According to optB88-vdW//rev-vdW-DF2, the reaction SiH3CH3* → CH3* + SiH3* on Si-terminated NbSi2(10-12) precovered with 7.8 CH3 per nm² (1.53 nm² cell) (remark: the same calculation in rev-vdW-DF2 missed its lab check on clean surfaces' barriers; the surface itself rearranges; the layer rearranges into a higher form than its reference, and a lower one may exist; the barrier may be far too high, as the path may not begin at the reactant's lowest pose; may include a further rebuilding of the surface; only an estimate, as no saddle converged) has a reverse barrier referenced to the products adsorbed separately of 1.18 eV.